First-principles data

Within DD-PBE0 on HSE06 geometries, a defect pair of a substitutional iron impurity at the gallium site and a substitutional beryllium impurity at the gallium site (Fe<sub>Ga</sub>–Be<sub>Ga</sub>) in GaN (charge 0, spin 3, about C1 symmetry, nucleus: Ga with 4 N at 1.95 Å, 3.17 Å from the atom with the most spin) (remark: a state with opposed spins is lower; not HSE06's ground state; the isotropic part lacks core polarization) is found to have an isotropic hf interaction constant a of ⁶⁹Ga of 5.85 MHz and a dipolar hyperfine coupling T(⁶⁹Ga) (A∥ = A<sub>iso</sub> + 2T) of 0.89 MHz. B on Ga's site next to O on As's site in zinc-blende GaAs (space group F-43m) (charge 0, spin 1/2, about C3v symmetry, nucleus: Ga with 4 As at 2.45 to 2.46 Å, 6.51 Å from the atom with the most spin, mean of 3 alike) was studied in r2SCAN on HSE06 geometries (remark: this charge is never the stable one; the isotropic part lacks core polarization; in a test radical the isotropic part was over 25% off the all-electron value), where its isotropic hf interaction constant a of ⁶⁹Ga equals 24.4 MHz and its dipolar hyperfine coupling T(⁶⁹Ga) (A∥ = A<sub>iso</sub> + 2T) equals 0.58 MHz. A defect pair of interstitial hydrogen and a substitutional oxygen impurity at the phosphorus site (H<sub>i</sub>–O<sub>P</sub>) in GaP (charge +1, spin 1/2, about Cs symmetry, nucleus: Ga with 4 P at 2.36 Å, 3.74 Å from the atom with the most spin) was studied in HSE06 (remark: this charge is never the stable one; the isotropic part lacks core polarization), where its isotropic hf interaction constant a of ⁶⁹Ga equals 78.9 MHz and its dipolar hyperfine coupling T(⁶⁹Ga) (A∥ = A<sub>iso</sub> + 2T) equals 4.92 MHz. Within PBEsol on HSE06 geometries, a defect pair of interstitial hydrogen and a substitutional beryllium impurity at the gallium site (H<sub>i</sub>–Be<sub>Ga</sub>) in monoclinic Ga<sub>2</sub>O<sub>3</sub> (charge +1, spin 1/2, on the Ga site with 4 O at a mean 1.84 Å, about C1 symmetry, nucleus: Ga with 4 O at 1.81 to 1.93 Å, 1.93 Å from the atom with the most spin) (remark: the isotropic part lacks core polarization) is found to have an isotropic hf interaction constant a of ⁶⁹Ga of -57.7 MHz and a dipolar hyperfine coupling T(⁶⁹Ga) (A∥ = A<sub>iso</sub> + 2T) of -1.21 MHz.